Crystal & System & Theory & min. d(N–Co), adsorbate N to surface Co [Å] & Largest-magnitude change in C-N bond length on adsorption (signed) [Å] \\
\hline
BuNH2 adsorbed on Co(0001), with a full layer of H in fcc hollows & coverage 1.19 per nm², intact & r²SCAN+rVV10 & 2.36 & 0.015 \\